Calculated properties

Formula; Space group; Case; Theory; Remark; Result
Ba5Bi2OS; P4/mmm; -; HSE06; -; computed Eg^dir 1.037 eV
CaSn2Sb; P4/mmm; -4.5% equibiaxial strain in (001); PBEsol; without LO-TO splitting; maximum zone-center phonon frequency (no LO-TO splitting) 211 1/cm
BaAg2SiS2Te2; C2; -; LDA; -; average volume per atom 25.1 Å^3/atom
3R-CuGaO2; -; +0.5% equibiaxial strain in (10-10); r²SCAN; -; lowest optical-branch frequency at the BZ center (negative for an imaginary mode) 132.7 1/cm
RuAu3; Cmmm; constrained to the RuRh3 lattice; TPSS; -; "DOS within ~0.2 eV of EF 0.797 states/eV per atom; mean Fermi speed 3.879 10⁵ m/s"
B2 RuAl; -; uniaxial [001] strain of -3.6%; PBEsol+DMFT; -; "largest lasting magnetic moment of any d shell in the paramagnetic regime 0.136 μ_B; largest unscreened (instantaneous) d-shell local moment 1.405 μ_B; mass enhancement factor 1.199"
AgAlSiSe4; I-4; uniaxial [001] strain of +2%, laterally clamped; HISS; -; computed band gap Eg 3.32 eV
YPt5Al2; I4/mmm; -; HSE06; -; average volume per atom 15.7 Å^3/atom
Ti3Ge4Si2; C222; -; vdW-DF3-opt1; -; computed band gap Eg 0.00 eV
Ir4RhAl5; P4/m; -; HSE06; -; DOS within ~0.2 eV of EF 0.166 states/eV per atom
HfZr3Se6Te2; P3m1; -1.5% equibiaxial strain in (0001); HSE06+D3(BJ); -; "DOS within ~0.4 eV of EF 0.159 states/eV per atom; elastic strain energy 4.624 meV atom⁻¹; mean in-plane stress (negative in compression) -2.080 GPa"
Sc2SnSe4; C2/m; -; PET-OMAD-S (machine-learned potential); -; "arithmetic mean of the Voigt and Reuss shear moduli 23.02 GPa; modulus of elasticity (Hill average) 58.88 GPa; ν_VRH 0.279; longitudinal sound velocity vl (polycrystalline) 3.927 km s⁻¹; speed of sound (shear waves, polycrystal) 2.175 km s⁻¹; Debye temperature (elastic) 244.9 K"
Pb3SSe2; P-3m1; -; LDA; doubtful: the gap is so narrow that the bands may be inverted; electron effective mass m* 0.11 m_0
LaScPt2Zn; F222; -; OFR2; -; DOS within ~0.4 eV of EF 0.681 states/eV per atom
AgAlTe2; I-42d; uniaxial [110] strain of +1.6%, laterally clamped; PBEsol; without LO-TO splitting; maximum zone-center phonon frequency (no LO-TO splitting) 304 1/cm
TlPF6; R-3m; +0.8% equibiaxial strain in (0001); r²SCAN; -; "elastic strain energy 0.263 meV atom⁻¹; mean in-plane stress (negative in compression) 0.351 GPa"